DFT results

crystal	space group	system	functional	remark	result
orthorhombic Cr1 Ni1 Si1	Pnma, orthorhombic	isolated P solute atom	DFT (r2SCAN)	it replaces Si; with a chemical potential of -0.9 eV for the replaced atom	impurity solution energy relative to its pure element -1.41 eV
monoclinic Cu1 Pt2 S4 (10-1)	P2/m, monoclinic	terminated by S over Pt₂S₂, from the bulk band edges	hybrid DFT (HSE06)	-	ionization potential 6.37 eV
cubic F6 Mn1 Ti1 (100)	Fm-3m, cubic	terminated by F over MnTiF₄, from the bulk band edges	r2SCAN+U	-	ionization potential 7.70 eV
cubic Cu2 O1	Pn-3m, cubic	point defect Mg_Cu	DFT (r2SCAN)	-	(1+/0) level relative to the valence band maximum 0.60 eV
Bi6SnSe10	R-3m	(0001) surface, ending in Se over Bi, Se, Bi, Se, Se, Bi, Se and Sn, from the bulk band edges	r2SCAN+rVV10	-	CBM depth below vacuum 5.11 eV
tetragonal Bi1 Ga1 Ni2 Zr2 (112)	I-42d, tetragonal	terminated by GaBi over 2 Ni, from the bulk band edges	DFT (r2SCAN)	-	CBM depth below vacuum 4.42 eV
monoclinic Al11 Ga1 Mg17 (11-1)	Cm, monoclinic	terminated by 2 Mg over 2 Al, Mg, 2 Mg, Mg and GaAl₂ and, on the other side, terminated by 2 Mg over 2 Al, Mg, 2 Mg, Mg and 3 Al	DFT (r2SCAN)	-	average surface energy 0.71 J/m2; half the trace of the mean surface stress tensor (tensile positive) 1.4 N/m
sinoite (Si₂N₂O)	-	V_Si–V_O center	PBE0	v_O–v_Si(-3) may not be converged; v_Si(-3) may not be converged; v_Si can rearrange into a lower defect	binding energy of the complex (isolated defects minus complex) for V_O⁰ + V_Si³⁻ → (V_O–V_Si)³⁻ 2.57 eV
wurtzite InAs	-	point defect As_In	r2SCAN+rVV10 with HSE06 band edges	further charges may be stable	number of unpaired electrons (q = +2) 0.00; number of unpaired electrons (q = +1) 1
monoclinic Cu2 Se5 Sr2 Zr1 (31-1)	C2/m, monoclinic	terminated by Cu over SrSe, from the bulk band edges	hybrid DFT (HSE06)	-	ionization potential 4.48 eV
defect spinel Zn₂Ti₃O₈	-	point defect Ti_Zn	r2SCAN with HSE06 band edges	further charges may be stable	emission FWHM at 300 K for hole capture in charge state +1 0.60 eV
triclinic O24 P6 V4 Zn3 (010)	P-1, triclinic	terminated by O (out of VO₃) over VO₂ (out of VO₃) and P, from the bulk band edges	hybrid DFT (HSE06)	-	CBM depth below vacuum 3.85 eV
monoclinic Cd1 Cu2 Ge1 Se3 Te1	Cm, monoclinic	point defect V_Cu, defect formation energy minimized over growth conditions	r2SCAN+rVV10 with HSE06 band edges	-	formation energy (charge 0, Fermi level at VBM) 0.48 eV; formation energy (charge -1, Fermi level at VBM) 0.52 eV
Al2 O3	-	In hopping between interstitial positions, corundum, 3+ charge state	hybrid DFT (HSE06)	r2SCAN's value in the smaller cell, where this and the later corrections are taken, differs from the larger cell's by 0.22 eV; this method missed its lab check	migration barrier in all three dimensions 3.28 eV
alpha-Fe₆Ga₅ (110)	-	terminated by a half-occupied layer of Fe over FeGa	DFT (r2SCAN)	-	WF 4.27 eV
Ba3CaRhO6	R-3c	neutral O vacancy, O-rich	DFT (r2SCAN)	-	formation energy before relaxation 4.15 eV; change in total magnetization -2 μB